Calculated properties

ωB97M-V//r2SCAN+rVV10 predicts that H2O adsorbed on a full inhibitor layer of 1,2,4-triazole (bound by triazole + NH2* → C2H2N3* + NH3; 3.4 per nm²) on NH2/NH-terminated amorphous Si3N4 (4.3 NH2/nm², 4.3 NH/nm²) (lateral cell area: 1.16 nm²) (remark: r2SCAN+rVV10 missed its lab check on layers' densities and losses; one patch of a glass that a learned potential made; the slab has a lower form) has an energy change on adsorption of the intact molecule (negative if bound) of -0.79 eV.
r2SCAN+rVV10 gives the reaction RuCp2 → Ru(C5H5)* + C5H5* (opening one of the surface's Si-O bonds; RuCp2 = bis(cyclopentadienyl)ruthenium) on α-cristobalite SiO2(101) with 4.9 Cl per nm² (1.63 nm² cell) (remark: not checked against measurements; other bonds change too) a reaction energy from the separated reactants to the adsorbed products of 5.30 eV.